## MgBeZnSe3 (space group P3m1, trigonal), [1-100]–[0001] shear strain: +3.6%
HISS results
theoretical band gap Eg: 3.64 eV

## TaRhPb (space group F-43m, cubic), constrained to the TaRhSn lattice
MS-PBEl results
theoretical band gap Eg: 1.18 eV

## YIn3O6 (space group R3, rhombohedral)
HLE16 results
theoretical band gap Eg: 3.00 eV

## TaW2CN2 (space group C2), at 5 GPa
HSE06 hybrid DFT results
theoretical band gap Eg: 0.00 eV

## Ga2AlP3 (space group I-4m2, tetragonal)
DD-r2SCANH results
theoretical band gap Eg: 2.37 eV

## sodium aluminate (space group I-42d, tetragonal)
AK13 results
theoretical band gap Eg: 7.16 eV

## Al2AsBi (space group C222, orthorhombic)
HSE06 hybrid DFT results
theoretical band gap Eg: 1.18 eV

## ZrMo2S8 (space group C2/m, monoclinic)
mTASK results
theoretical band gap Eg: 0.00 eV

## CdB2ZrS3O3 (space group P1, triclinic)
r2SCAN meta-GGA results
theoretical band gap Eg: 2.63 eV

## PbCd2ZnSe4 (space group Pm, monoclinic), (001) biaxial strain, ε = -2.4%
HSE06 hybrid DFT results
theoretical band gap Eg: 1.59 eV

## CdZn5S4Se2 (space group P3m1, trigonal), P = 2 GPa
WC results
theoretical band gap Eg: 1.39 eV

## Sr2PtPd3 (space group R-3m), +0.8% biaxial strain in the (10-10) plane
HSE06 hybrid DFT results
theoretical band gap Eg: 0.00 eV

## NbF2Cl2 (space group P2/c, monoclinic), P = 4.5 GPa
HSE12 results
theoretical band gap Eg: 0.00 eV

## ordered FrKBr0.5Cl1.5 (space group Pm, monoclinic)
HSE06 hybrid DFT results
theoretical band gap Eg: 5.47 eV

## TiIrCu (space group Cmcm, orthorhombic), constrained to the ZrIrCu lattice
HSE06 hybrid DFT results
theoretical band gap Eg: 0.00 eV

## indium germanate (space group C2/m, monoclinic), constrained to the Y2Ge2O7 lattice
B3LYP+SOC results
theoretical band gap Eg: 3.31 eV
measured: unstrained In2Ge2O7 (C2/m): band gap = 4.43 eV